Calculated properties

r²SCAN gives a Zn atom (bonded to 3 O and 1 H; to 4 O without the defect; 1.93 Å from the defect) at an O vacancy holding one H (charge -1; as H on metal; the missing O was bonded to 1 Ga and 2 Zn; nearest metals Ga at 1.8 Å, Zn at 1.9 Å, Zn at 2.5 Å, Ga at 2.9 Å and Zn at 3.4 Å) in non-crystalline In–Ga–Zn oxide with [In]:[Ga]:[Zn] = 1:3:6 (remark: such values missed their lab check; a learned potential made the glass; it may ionize in a larger cell; metals trap two of the electrons, and in HSE06 such forms are almost never as stable as charge +1) a C_Q(⁶⁷Zn) of 30.6 MHz and a quadrupole asymmetry parameter η of 0.84.
PBEsol ΔSCF on r2SCAN+rVV10 geometries gives an N atom (in C2H8NSi; bonded to 2 C and Si) of reacted SiH3(NMe2) (split into C2H8FNSi (with F from the slab, with no bond to the surface) and H (on Si)) on F-terminated Si(100)-(2×1) (one F per dimer atom) (θ = 0.85 nm⁻²) (remark: its lab check passed, but had no case like this; other products may be lower) a N 1s BE (vs. E_vac of the adsorbate-free surface, one-point calibration to experiment) of 404.49 eV.
PBEsol on HSE06 geometries gives interstitial H (charge +1; 3.2 Å into the amorphous In3GaZn2O8 from the interface; nearest its centre are H at 0.0 Å, O at 1.0 Å and O at 1.6 Å) in a stack of amorphous HfO2 on amorphous In3GaZn2O8 (remark: atoms' shifts narrowly missed their lab check; one small model of the interface) a defect-induced O 1s BE shift in the initial-state approximation (one atom, 3.4 Å from the defect center) of 0.12 eV, a defect-induced O 1s BE shift in the initial-state approximation (one atom, 3.5 Å from the defect center) of 0.16 eV, a defect-induced In 3d BE shift in the initial-state approximation (one atom, 3.5 Å from the defect center) of 0.22 eV and a defect-induced O 1s BE shift in the initial-state approximation (one atom, 3.7 Å from the defect center) of 0.35 eV.
r²SCAN gives Si2 W1 [I4/mmm] (C11b-type, [111] tensile loading, transverse and shear stresses relaxed) (remark: past the first instability in r2SCAN) a spacing of the Si-Si neighbours stretched most by the load at 12.5% strain in tension of 2.915 angstrom, a spacing of the Si-Si neighbours stretched most by the load at 15% strain in tension of 2.974 angstrom, a spacing of the Si-Si neighbours stretched most by the load at 17.5% strain in tension of 3.075 angstrom, a spacing of the Si-Si neighbours stretched most by the load at 18.1% strain in tension of 3.106 angstrom, a spacing of the Si-Si neighbours stretched most by the load at 18.8% strain in tension of 3.137 angstrom and a spacing of the Si-Si neighbours stretched most by the load at 19.4% strain in tension of 3.175 angstrom.
PBE0-D3(BJ) on a saddle from the learned potential OrbMol-v2 predicts that the gas-phase protolysis WH2Cp2 + PH3 → WH(PH2)Cp2 + H2 (remark: not checked against measurements; DFT didn't confirm this saddle) has a TS electronic energy relative to the isolated reactants (singlet surface, step 1 of 2) of 330.3 kJ/mol and a TS electronic energy relative to the isolated reactants (singlet surface, step 2 of 2) of 382.3 kJ/mol.
r²SCAN gives a free-standing 1.18 nm thick (001) film of W2N [I41/amd] (18 atomic layers, both faces W-terminated and cut 0.14 Å above the next N layer) (remark: this method missed its lab check on elements' work functions) a work function of 3.93 eV.
HSE predicts that Ga substituting for As near the interface of Al2O3 on In0.5Ga0.5As(110) (0.7 Å into the In0.5Ga0.5As from interface 1, the upper (110) face of In0.5Ga0.5As against Al2O3, at a site bonded to 1 Al + 2 Ga + 1 In) (remark: one site in one model; includes a wider rearrangement of the stack; this method missed its lab check) has a +1/0 trap level above the In0.5Ga0.5As valence band edge of 0.02 eV, a CTL (+1/0) depth below the In0.5Ga0.5As CBM of 0.50 eV, a +1/0 trap level above the valence band edge of amorphous Al2O3 of 4.12 eV and an energy from the +1/0 transition level up to the amorphous Al2O3 CBM of 1.31 eV.
DD-r2SCAN gives B_i in quartz (SiO2) [P3221] (overall spin moment 1 μB when the defect charge is 0, 0 μB when it is -1, metastable arrangement when it is 0) (remark: one charge is never the lowest (negative U)) an offset ΔQ of the potential energy curve minima for charge states 0 and -1 of 7.52 amu^½ Å and a largest atom displacement on changing charge state, 0/-1 of 1.39 angstrom.
rev-vdW-DF2 gives the reaction Ru(Me-amd)2(CO)2* → Ru(Me-amd)(CO)2* + Me-amd* on Ru(10-15) precovered with 11.8 H per nm² (1.69 nm² cell, Me-amd: N,N'-dimethylacetamidinate) (remark: this method missed its lab check on clean surfaces' barriers; the barrier may be far too high, as the path may not begin at the reactant's lowest pose; the saddle has no imaginary mode on a rigid slab; any barrier to entering the layer is left out) a transition-state energy relative to the gas-phase reactant of -3.64 eV.
HSE gives Ni migration by the interstitial mechanism in anatase TiO2 [I41/amd] (path: the lowest for long-range travel, charge +2) (remark: not checked against measurements) a barrier height for migration of 0.65 eV.
r2SCAN+rVV10//rev-vdW-DF2 gives the reaction Ni(tmeda)Cl2* → Ni(tmeda)Cl* + Cl* on Al/Ni-terminated NiAl(110) precovered with 7.3 CH3 per nm² (1.64 nm² cell, tmeda: tetramethylethylenediamine) (remark: the same calculation in rev-vdW-DF2 missed its lab check on clean surfaces' barriers; only an estimate, as no saddle converged; may be bound too weakly, as this method favours another spin; it binds differently on the clean surface) a change in transition-state energy from the clean surface, with both energies relative to the gas of 0.94 eV.
LC-ωPBE-D3(BJ)/SMD//B3LYP-D4 gives the Ti-O bond-breaking reaction in wet etching of Ti silicate by aqueous HCl (cluster model TiF3-OSi(OH)3) (route starting with metal binding of the new group, in 1 M pre-associated etchant with 3 extra explicit solvent waters) (remark: this method missed its lab check; the change with temperature is unreliable; rough, as its top isn't a saddle; the metal has fewer neighbors than in many solids, so may react far more easily than its film; the metal may hold too few waters; ωB97M-V's barriers on metals are below measured ones; forms with a further bridge, which can be much lower, were left out) a log10 of the Eyring rate constant per bond (s⁻¹) at 80 °C and 1 M preassociated etchant of 7.2.
HSE gives Mn_La in hexagonal La2O3 (charge 0, spin 2, about C1 symmetry, nucleus: Mn with 4 O at 1.89 to 1.93 Å, part of the defect and with the most spin) (remark: not checked against measurements) an e²Qq/h (⁵⁵Mn) of 72.2 MHz and a η of 0.25.
HSE predicts that an O vacancy near the interface of amorphous SiO2 on amorphous InGaZnO4 (model 2) (1.7 Å into the amorphous SiO2 from interface 1) (remark: one site in one model; includes a wider rearrangement of the stack; this method missed its lab check) has a +2/0 trap level above the valence band edge of amorphous InGaZnO4 of 2.26 eV.
LAK on r2SCAN geometries gives an O atom (bonded to 4 Zn; 2.87 Å from the defect) at an O vacancy holding one H (charge +1; as H on metal; the missing O was bonded to 2 In and 2 Zn; nearest metals Zn at 2.0 Å, Zn at 2.0 Å, In at 2.2 Å, In at 2.9 Å and Zn at 3.2 Å) in a-InZnO (In:Zn = 1:5) (remark: such values missed their lab check; a learned potential made the glass) a NQCC C_Q for ¹⁷O of -1.88 MHz.
DD-r2SCAN gives C_O in zincite (ZnO) (overall spin moment 3 μB when the defect charge is +1, 2 μB when it is 0) (remark: one charge is never the lowest (negative U)) a (1+/0) donor level above the valence band of 1.82 eV and a (1+/0) donor level below the conduction band of 1.53 eV.